First-principles data

CrTi2ZrN4 (No. 123), tin substituting for zirconium (Sn_Zr), substitution level 1/4
functional: HSE06
maximum site-projected spin moment: 2.679 μB

tetragonal SiS2 (I-42d), Mg substituting for Si, 1 in 8
functional: r2SCAN
net spin magnetisation per cell: 1.999 μB
maximum site-projected spin moment: 0.210 μB

Pb4At7I (No. 8)
functional: r²SCAN+rVV10
average distance d_avg from At to the 3 nearest atoms: 3.311 angstrom
average distance d_avg from I to the 3 nearest atoms: 3.250 angstrom

W8Ru6CoNi (No. 65)
functional: vdW-DF2
remark: doubtful: it includes the strain energy of another functional's geometry
heat of formation: 0.12 eV per atom

Ti2Co4Al3 (No. 164), neutral aluminum monovacancy (V_Al) (14-fold site), 36-atom supercell
functional: r2SCAN
near-Fermi-level density of states (DOS, window half-width ≈ 0.4 eV): 0.374 states/eV per atom
spin polarization around the Fermi energy: 46.38 %
net spin magnetisation per cell: 16.64 μB
maximum site-projected spin moment: 1.427 μB

Y2AuAg3 (No. 99), calcium substituting for yttrium (Ca_Y) (next to 6 Ag and 4 Au), substitution level 1/8
functional: PBEsol
near-Fermi-level density of states (DOS, window half-width ≈ 0.4 eV): 0.372 states/eV per atom

Zr3Ti2S10 (C2/m), sheet, 1 layer
functional: r²SCAN+D3(BJ)
electron affinity: 5.64 eV

WCr (No. 221)
functional: r2SCAN
unit cell dimension a: 3.011 angstrom
crystal density: 14.35 g/cm³
mean nearest-neighbour distance: 2.607 angstrom
smallest interatomic separation: 2.607 angstrom

HfNi2Ru4Zn (No. 38)
functional: HSE06
transverse sound velocity vt of the polycrystalline aggregate: 2.562 km/s
elastic Debye temperature θD: 358.8 K

ZrNbFe2AsP (Pmn21)
functional: SCAN
remark: doubtful: it includes the strain energy of another functional's geometry
enthalpy of mixing ΔH_mix from the Pmn21 end members ZrNbFe2P2 and ZrNbFe2As2: 6.796 meV atom⁻¹

InAl4N5 (100) (No. 82), thickness t = 3.5 Å
functional: MGGAC
ionisation energy: 6.04 eV

HgZnS2 (010) (No. 8), thickness t = 9.8 Å
functional: HISS
electron affinity: 4.12 eV

LaRhPdSi2 (I-4m2), neutral Si interstitial, 25-atom cell
functional: r2SCAN
near-Fermi-level density of states (DOS, window half-width ≈ 0.4 eV): 0.507 states/eV per atom

Rh2Al3 (No. 164), neutral aluminum monovacancy (V_Al) (6-fold site), 30-atom supercell
functional: PBEsol+DMFT
highest long-lived on-site d-electron moment in the paramagnetic (PM) phase: 0.061 μB
largest unscreened (instantaneous) d-shell local moment: 1.111 μB

Y3Ru2Ni (110) (No. 123), thickness t = 9.5 Å
functional: LDA
work function Φ: 3.81 eV

Li3TaO4 (No. 13), neutral lithium monovacancy (V_Li) (site 4 of 6), 48-atom supercell, referenced to the pure elements
functional: vdW-DF
remark: doubtful: it includes the strain energy of another functional's geometry
defect formation enthalpy ΔHf: 4.88 eV

CoCuAl2 (110) (No. 225), thickness t = 4.1 Å
functional: LDA
near-Fermi-level density of states (DOS, window half-width ≈ 0.2 eV): 0.878 states/eV per atom

CoNi2Au3Sn6 (C2/m), (100) surface, 19.0 Å film
functional: HSE03
work function Φ: 4.59 eV

ZrAuGaSn (No. 47), neutral gold monovacancy (V_Au), 32-atom supercell, referenced to the pure elements
functional: PET-OMAD-S (machine-learned potential)
defect formation enthalpy ΔHf: 1.03 eV

SnSb2Te4 (R-3m), Hf substituting for Sn, 1 in 4
functional: PBEsol
remark: doubtful: it includes the strain energy of another functional's geometry
ΔE_sub: -0.46 eV

PdZnF4 (I-4), Cl substituting for F, 1 in 16
functional: DD-r²SCANH+SOC
computed widest gap in the density of states around EF: 6.542 eV
computed energy gap between occupied and unoccupied states: 6.542 eV

TiV2Ta3Ge3 (No. 38)
functional: r2SCAN
average volume per atom: 15.7 A^3/atom

Ta2Nb4As3P3 (No. 5), neutral arsenic on the niobium site (As_Nb) (site 3 of 3), 36-atom supercell, referenced to the pure elements
functional: HSE06
remark: doubtful: it includes the strain energy of another functional's geometry
defect formation enthalpy ΔHf: 5.11 eV

Nb4Ru5Zn (101) (No. 123), thickness t = 12.3 Å
functional: HSE06
remark: doubtful: it includes the strain energy of another functional's geometry
surface energy: 2.55 J/m²